DFT results

According to r2SCAN ΔSCF on r2SCAN+rVV10 geometries, a C atom (bonded to 3 H and C) of intact adsorbed acetic acid on hydroxyl-covered monoclinic ZrO<sub>2</sub>(-111) with a bridging OH density of 4.5 × 10¹⁴ cm⁻² (coverage 0.75 per nm²) (remark: its lab check passed, but had no case like this; at best metastable, as a reacted form is lower; a bond of the surface opens) has an E<sub>B</sub>(C 1s) (adsorbate-free surface E<sub>vac</sub> = 0, calibrated to one experimental line) of 290.27 eV. At the r2SCAN level, substitutional Ti_Hf in a Mo(110)/m-HfO<sub>2</sub>(010)/Mo(110) stack with 5.6 excess O atoms per nm² (3.2 Å from the electrode's outer plane at interface 1, in the monoclinic HfO2, at a site bonded to 7 O, 9.4×10¹³ per cm²) (remark: one site in one model; not checked against measurements) shows a formation energy at the electrode's Fermi level (against hcp Ti and hcp Hf) of 1.36 eV. At the rev-vdW-DF2 level, MoO<sub>2</sub>Br<sub>2</sub>(ads) → MoO<sub>2</sub>Br(ads) + Br(ads) on Mo(110) at a H precoverage of 5.3 nm⁻² (1.12 nm² cell) (remark: this method missed its lab check on clean surfaces' barriers) shows a TS energy vs. gas-phase reactant of -4.90 eV and a TS energy shift, covered minus clean surface, gas-referenced of 0.28 eV. At the RPBE level, a single Ti atom adsorbed on Co(0001) shows a shortest interatomic distance to Co at the top of the lowest hopping barrier of 2.23 Å, a transition-state height above the clean surface's topmost atom, for the lowest-barrier hop of 1.76 Å, a QTAIM (Bader) charge at the saddle point of the lowest-barrier hop of 0.93 e and a magnitude of the Hirshfeld atomic spin population N↑ − N↓ of the adatom at the easiest hop's saddle point of 1.23 μB. According to r2SCAN+rVV10, tricarbonyl(trimethylenemethane)ruthenium adsorbed on a full inhibitor layer of butanethiol (bound by BuSH + OH* → C4H9S* + H2O; 5.2 per nm²) on amorphous InGaZnO<sub>4</sub> with 6.9×10¹⁴ OH/cm² (1.16 nm² cell) (remark: one patch of a glass that a learned potential made; the slab has a lower form) has a shortest O–H distance between the molecule and an inhibitor (O in the molecule, H in the inhibitor) of 2.44 Å, an elevation of the precursor's Ru above the highest non-hydrogen atom of the undisturbed layer of 0.5 Å and a Q<sub>Bader</sub>(adsorbate) of -0.01 e. According to r2SCAN, hexagonal SiC (4H, P6₃mc) with 1.0×10²¹ Ga atoms/cm³ occupying 2.08% of the C positions (periodic array of neutral dopants, site beside 4 Si (hexagonal), at the undoped r2SCAN lattice, site symmetry 3m, no spin-orbit coupling) (remark: not checked against measurements; another form is close in energy, and other methods may prefer it; one dopant per cell can't show mixed charge states) has a host-band free-carrier density normalised to the dopant density of 0.00. According to a mean-field microkinetic model on RPBE//rev-vdW-DF2 (worse than guessing on published processes), thermal CoSi ALD (substrate: Co/Si-terminated CoSi(100), pulse order: Co(TMEDA)Cl<sub>2</sub>, SiHCl<sub>3</sub>, H<sub>2</sub>) (doses: 10 Pa for 2 s then 100 Pa for 10 s then 100 Pa for 10 s, with 5 s purges, tmeda: tetramethylethylenediamine) (remark: this model missed its lab check; growth from the precursor alone may be false; the precursor already loosens a ligand as it lands; the model has no sink for the precursor's carbon, so any that stays limits growth; some by-products' volatility is assumed; self-limited growth, off the film's composition) has a net number of Co atoms deposited per unit area per cycle at 200 °C of 2.6 atoms/nm² and a net number of Si atoms deposited per unit area per cycle at 200 °C of 1.1 atoms/nm². According to r2SCAN, Bi<sub>2</sub>Tl (P6/mmm, hexagonal) (r2SCAN structure) (remark: without dispersion, so weakly bound layers or chains may lie too far apart; the lattice has imaginary phonons at 295 K in one or more functionals) has a product of bulk resistivity and electron mean free path for current along a, with constant mean free path of 11.9 ×10⁻¹⁶ Ω m², a ρ₀λ product along c (constant mean free path approximation) of 8.53 ×10⁻¹⁶ Ω m² and a ρλ product (constant mean free path, from the direction-averaged conductivity) of 10.5 ×10⁻¹⁶ Ω m².